Simulation summary

Crystal	Space group	Case	measured	Functional	Result
AlGaTe₃	Imm2	1/1 superlattice	-	TPSS	direction-averaged hole mass mh (harmonic mean) 0.349 mₑ; median ħω of optical transitions 4.463 eV
Ta4CuGa	I422	-	-	MACE-MPA-0 (machine-learned potential)	incompressibility 184 GPa
TiCo3	I4/mmm	-	-	DFT-LDA	calculated bandgap 0.00 eV
PtAuIn₃	P2/m	1/1 superlattice	-	r²SCAN	DOS near EF (about ±0.4 eV) 0.295 states/eV per atom
GeScBiS2Te2	Imm2	3 + 3 superlattice	-	GGA-PBEsol	calculated bandgap 0.00 eV
Sr₂La₂CoRh	C2/m	2/2 superlattice	-	GGA-PBEsol	mean atomic volume 30.3 Å³/atom
ordered AlSe₀.₅S₀.₅	Cmmm	1/1 superlattice	-	HSE	density 3.681 g/cm3; average nearest-neighbor distance 2.393 Å; unit-cell parameter a 5.297 Å; unit-cell edge length b 10.61 Å; c 5.297 Å; average distance from S to its 5 nearest neighbors 2.607 Å
AlVO4	Fd-3m	-	-	BLYP	direction-averaged hole mass mh (harmonic mean) 1.443 mₑ
ordered Hf₀.₅Ti₀.₅Te₂	P2/m	-	-	r2SCAN-L	DOS near EF (about ±0.4 eV) 0.425 states/eV per atom
Cs3Rb3TeSe5	P31m	2 + 2 superlattice	-	r²SCAN	E_form -1.10 eV/atom
ordered KTa₀.₅Nb₀.₅O₃	R3m	2/2 superlattice	KTa0.5Nb0.5O3 (alloy): refractive index = 2.275 (film, at 488 nm)	HSE	energy at which optical absorption first reaches 10 per micrometre 4.603 eV; spectral reflectance at 589 nm 12.88 %; n at 589 nm 2.119; k at 589 nm 0.000; n at 193 nm 2.314; k at 193 nm 1.221
ErIrGe3	I4mm	-	-	BEEF-vdW	mean atomic volume 19.9 Å³/atom